Simulation summary

According to ωB97M-V//ωB97X-D3(BJ), gaseous Co(MeCp)H (name: hydrido(methylcyclopentadienyl)cobalt) has a spin multiplicity of the lowest electronic state of 4.
At the ωB97M-V//PBE0-D3(BJ) level, gaseous Rh(acac)3 (acac: acetylacetonate) shows a spin multiplicity (2S + 1) of the lowest-energy spin state of 1.
At the ωB97M-V//ωB97X-D3(BJ) level, gaseous IrBr2 (name: iridium dibromide) shows a spin multiplicity of the lowest electronic state of 4.
At the ωB97M-V//ωB97X-D3(BJ) level, gaseous AlH(NiPr2)⁺ (cation of: (diisopropylamido)hydridoaluminium) shows a spin multiplicity of the lowest electronic state of 1.
At the ωB97M-V//ωB97X-D3(BJ) level, gaseous SiF2(SH)⁺ (cation of: difluoro(sulfanyl)silicon) shows a spin multiplicity of the lowest electronic state of 1.
According to ωB97M-V//ωB97X-D3(BJ), gaseous WSCl⁻ (anion of: chlorosulfidotungsten) (remark: a ground state's spin is unsure) has a spin multiplicity of the lowest electronic state of 3.
According to ωB97M-V//ωB97X-D3(BJ), gaseous CoHCp has a spin multiplicity M of the ground electronic state of 4.
At the ωB97M-V//ωB97X-D3(BJ) level, gaseous WOF2 (name: difluorooxotungsten) shows a spin multiplicity of the lowest electronic state of 1.